First-principles data

intermetallic Mn2AlIn (P4/mmm) by HISS (remark: doubtful) → bulk modulus 64 GPa
intermetallic FePt2Ni (P4/mmm), -1.5% biaxial strain in the (001) plane by GGA-PBEsol → volume 13.0 Å³/atom
intermetallic IrPt5Cu4 (P4/mmm) by PET-OMat-S (machine-learned potential) → bulk modulus 199 GPa
intermetallic ScMo2AlIn3 (Cmmm), Cmmm order with 50% unlike pairs by r²SCAN+D3(BJ) (remark: doubtful: it includes the strain energy of another functional's geometry) → formation energy -0.09 eV/atom
intermetallic CaSn2Bi2 (R-3m), -3% biaxial strain in the (10-10) plane by DFT-LDA → volume 29.4 Å³/atom
intermetallic MnPt5Co6 (Cmmm) by PBEsol+DMFT → largest lasting moment of a d shell in the paramagnet 3.384 μB, largest instantaneous moment of a d shell 3.599 μB
H-type lanthanum disilicate, -1.5% uniaxial strain along [010] by PET-MAD-S 1.6 (machine-learned potential) → energy relative to the unstrained cell 1.383 meV/atom, uniaxial stress, positive in tension -2.295 GPa
InAl2B2Sb4P (Imm2), on the lattice of InAl2B2Sb4As by GGA-PBEsol (remark: doubtful) → electron effective mass 0.19 m_e
NaLiV2S4 (P-3m1) by PET-OMAD-S (machine-learned potential) → volume 14.9 Å³/atom
K2SiH6 (potassium hexahydridosilicate) (Fm-3m) by DD-r²SCANH → calculated band gap 4.55 eV
CdHgZn2S4 (Fmm2) by HSE06 hybrid DFT → volume 22.7 Å³/atom
intermetallic Ti5Nb4Al (P4/mmm) by PET-OMAD-S (machine-learned potential) → elastic constant C44 11.07 GPa, Poisson's ratio (Hill average) 0.437, longitudinal speed of sound in a polycrystal 4.616 km/s, transverse speed of sound in a polycrystal 1.541 km/s, elastic Debye temperature 204.4 K
intermetallic Hf2ZnAl (Pmmm) by r²SCAN+SOC → density of states within about 0.2 eV of the Fermi level 0.655 states/eV per atom, mean Fermi velocity 3.485 10⁵ m/s
mercury cadmium selenide Hg2Cd3Se5 (R3m) by HSE06 hybrid DFT → calculated smallest direct gap 0.665 eV
C6H12 (P21/c), at 3 GPa by r²SCAN+rVV10 → calculated smallest direct gap 7.536 eV
Cu2CdGeSe2Te2 (P1) by PET-MAD-S 1.6 (machine-learned potential) → volume 25.8 Å³/atom
intermetallic TaAg6Al5 (Cmmm) by HSE06 hybrid DFT → density of states within about 0.4 eV of the Fermi level 0.301 states/eV per atom
CrCu2GeSe4 (I-42m), +1.5% biaxial strain in the (001) plane by CHGNet 0.3.0 (machine-learned potential) → energy relative to the unstrained cell 1.091 meV/atom, mean in-plane stress, positive in tension 0.501 GPa
intermetallic Sc3Sn (Pm-3m) by GGA-PBEsol → density of states within about 0.2 eV of the Fermi level 1.960 states/eV per atom, mean Fermi velocity 1.937 10⁵ m/s, shear modulus (Hill average) 32.88 GPa, Young's modulus (Hill average) 85.27 GPa, elastic constant C11 98.92 GPa, elastic constant C12 55.44 GPa
HfBa2GeO6 (P4/mmm), -1% uniaxial strain along [100] by GGA-PBEsol → calculated smallest direct gap 1.982 eV
strontium scandium oxide Sr2Sc2O5 (P4/mmm), -1% uniaxial strain along [100] by HSE06 hybrid DFT → lattice constant c 7.873 Å, density 4.394 g/cm³, mean distance to the nearest neighbour 2.179 Å, shortest distance from Sc to its first shell of neighbours 1.959 Å, longest distance from Sc to its first shell of neighbours 2.075 Å, mean transverse strain 0.499 %
strontium nickel chloride SrNiCl6 (R-3) by HSE06 hybrid DFT → calculated smallest direct gap 2.019 eV, shear modulus (Hill average) 9.32 GPa, Young's modulus (Hill average) 24.53 GPa, elastic constant C11 33.99 GPa, elastic constant C12 11.88 GPa, elastic constant C13 16.64 GPa
titanium molybdenum rhenium sulfide TiMoReS6 (P3m1), on the lattice of TiMoReSe6 by PBEsol+SOC (remark: doubtful) → density of states within about 0.2 eV of the Fermi level 0.474 states/eV per atom, largest spin moment on one atom 0.036 μB
sodium barium vanadium fluoride NaBaVF6 (P312), -0.5% biaxial strain in the (0001) plane by SevenNet-l3i5 (machine-learned potential) → volume 17.2 Å³/atom
vanadium bismuth oxide VBiO3 (Pnma) by PBE+U → largest spin moment on one atom 1.900 μB
intermetallic Re3Pd5 (Cmmm) by GGA-PBEsol → volume 14.4 Å³/atom
intermetallic Ta6W5Nb (Immm) by MACE-MPA-0 (machine-learned potential) (remark: without LO-TO splitting) → highest zone-center phonon 205 cm-1
intermetallic Mn4CoIr7Al4 (P-43m) by SevenNet-0 (machine-learned potential) → bulk modulus 229 GPa
KYHfTiO6 (F-43m) by GW (G₀W₀@PBE) → calculated smallest direct gap 3.791 eV
intermetallic Nb7Ni6 (R-3m), at 20 GPa by r²SCAN-L → density of states within about 0.4 eV of the Fermi level 0.942 states/eV per atom
Ga5Al3N7As (P3m1) by r²SCAN+rVV10 → density of states within about 0.4 eV of the Fermi level 0.078 states/eV per atom
intermetallic CaCdGa3 (I-4m2) by r2SCAN meta-GGA → volume 20.9 Å³/atom